Calculated properties

formula & case & method & remark & E − E(monoclinic film) [meV per formula unit] \\
\hline
tetragonal P42/nmc ZrO$_2$ with Si substituting 6.25% of the cations & clamped to the polar phase's (111) plane at +2% biaxial strain, in its own lowest orientation, one quasi-random Zr30Si2O64 cell & r2SCAN+rVV10 & this method missed its lab check; the tetragonal cell is distorted, and is tetragonal only on average & -56.6 \\
polar orthorhombic (Pca21) Hf0.5Zr0.5O2 with Ga on 6.25% of the cation sites and compensating vacancies on 1.56% of the O sites & clamped to the polar phase's (001) plane at +3% biaxial strain, in its own lowest orientation, one quasi-random Hf15Zr15Ga2O63 cell & GGA-PBEsol & not checked against measurements & 87.5 \\